First-principles data

EAM (force field) run on hcp Ru (space group P63/mmc), (10-10) surface, 4.6 Å film finished: surface energy = 2.93 J/m²
DFT-LDA run on NbW3S4Se4, sheet finished: calculated band gap = 0.00 eV
PW91 run on Ag₃Li₃Sn₂ (space group Pmmm) (remark: doubtful: it includes the strain energy of another functional's geometry) finished: formation energy = -0.24 eV per atom
PBE+D3 run on LiNbO3-type ZnGeO3 (space group R3c), (11-20) surface, 10.2 Å film finished: electron affinity = 5.94 eV